SevenNet-l3i5 (machine-learned potential) gives a neutral vanadium monovacancy (v(V)) in Nb4VC2N3 (Amm2) (50-site supercell, all Δμ = 0 relative to the elemental phases) a formation energy of 4.05 eV.
HSE gives the (10-10) surface plane of Pb2Sn2S3Se (R-3m) (4.8-Å-thick slab) a calculated band gap of 0.80 eV.
LDA gives an atomically thin sheet of GST-124 (remark: doubtful) an ionization potential of 5.33 eV.
HSE gives the (101) surface of Sc3Ir2Sn (P4/mmm) (9.0 Å film) (remark: doubtful: it includes the strain energy of another functional's geometry) a surface energy of 1.68 J/m2.
GGA-PBEsol gives a neutral Si monovacancy (V(Si)) in Ca3CuIn3Si2 (P31m) (27-site supercell, all Δμ = 0 relative to the elemental phases) a formation energy of 0.75 eV.
MGGAC predicts that an atomically thin sheet of CrPS3Te has a largest spin moment on one atom of 2.980 μB.
r2SCAN+SOC gives the (10-10) surface plane of CaY2Ag6 (P6/mmm) (21.0-Å-thick slab) (remark: doubtful: it includes the strain energy of another functional's geometry) a surface energy of 1.09 J/m2.
r2SCAN+SOC predicts that the (100) surface plane of WMo (P4/nmm) (4.4-Å-thick slab) has a surface energy of 3.13 J/m2.